Computed values

| crystal | system | theory | remark | shear domain-wall energy per unit length in the FK model [eV/nm] | tensile domain wall energy γ_DW from the Frenkel-Kontorova model [eV/nm] | Frenkel–Kontorova width of a tensile-type domain wall [nm] |
|---|---|---|---|---|---|---|
| antiparallel CdI₂-type ZnBr₂ bilayer sliding from AbC AcB to AbC BaC stacking | site order: bottom to top, uppercase = anion | optB86b-vdW | not checked against measurements; sensitive to the choice of valence shells | 0.393 | 0.706 | 5.53 |